First-principles data

| compound | space group | functional | average volume per atom [Å3/atom] |
|---|---|---|---|
| La$_5$Sc | P$\bar{6}$2m, #189 | DFT-r2SCAN | 35.6 |
| BaEuI2Br2 | P2/c | r²SCAN+rVV10 | 40.5 |
| NaGeO(AsO$_4$) | C2/c, #15 | DFT-r2SCAN | 11.1 |
| Au2ZnSn | Pmmn | DFT-r2SCAN | 20.1 |
| Co$_4$Rh$_5$ | I4/mmm, #139 | DFT-r2SCAN | 12.8 |
| LaCuAl6 | P4/mmm | DFT-r2SCAN | 19.2 |
| Ca$_3$PdZn$_8$ | R$\bar{3}$m, #166 | DFT-r2SCAN | 18.1 |
| Mg$_2$NbPd$_8$ | C2/m, #12 | DFT-r2SCAN | 15.3 |
| TlZnRuF6 | Imma | DFT-r2SCAN | 15.6 |
| LaScCu4 | P6/mmm | DFT-r2SCAN | 18.0 |
| TiNiP | P$\bar{6}$2m, #189 | DFT-r2SCAN | 12.4 |
| Rb$_2$Mn$_2$C$_{12}$O$_{12}$·2H$_2$O | P2$_1$/c, #14 | r²SCAN+rVV10 | 11.1 |